| formula | symmetry | system | method | remark | surface energy γ [J/m2] | experimental value |
|---|---|---|---|---|---|---|
| La6Gd2O11 | P63/mmc | (0001) surface | r2SCAN meta-GGA | - | 0.55 | - |
| Fe3RhO6 | Cm, monoclinic | (010) face | r2SCAN+U | - | 1.84 | - |
| Rb3AgO | P63/mmc | (11-20) surface | r2SCAN meta-GGA | - | 0.14 | - |
| NaAlTe2 | I-42d, tetragonal | (211) face | r2SCAN meta-GGA | - | 0.36 | - |
| ScHg2Sn | I4/mmm | (110) surface | r2SCAN+rVV10 | perhaps lowered by a distortion | 0.75 | - |
| Zn4P2S | P4_32_12, tetragonal | (100) face | r2SCAN+rVV10 | - | 0.75 | - |
| Cu2Au5Al | Pbam | (201) surface | r2SCAN meta-GGA | - | 0.99 | - |
| gamma-LiBO2 | - | (110) face | r2SCAN meta-GGA | - | 0.89 | - |
| VCrCo2Si2 | P2_1/m, monoclinic | (20-1) face | r2SCAN meta-GGA | - | 2.52 | - |
| ZrO2 | P42/nmc | (201) surface | r2SCAN meta-GGA | - | 1.34 | ZrO2 (tetragonal, P42/nmc): mean surface energy 0.9 J/m² (powder, nanostructure, surface enthalpy, nanocrystalline, area from XRD crystallite size, oxide melt solution calorimetry) |
| tetragonal tungsten bronze K2TbNb5O15 | - | (100) face | r2SCAN meta-GGA | perhaps lowered by a distortion | 0.88 | - |
| Mo3Mn | P4/mmm, tetragonal | (111) face | r2SCAN meta-GGA | - | 2.77 | - |
| MgB10H8 | C2/c, monoclinic | (22-1) face | r2SCAN meta-GGA | may be polar | 0.54 | - |
| LuFe3 | R-3m | (0001) surface | r2SCAN meta-GGA | - | 1.93 | - |
| HfRu3 | Pm-3m, cubic | (211) face | r2SCAN meta-GGA | - | 2.46 | - |
| CdC2Br2 | R-3m, rhombohedral | (0001) face | r2SCAN+D4 | - | 0.08 | - |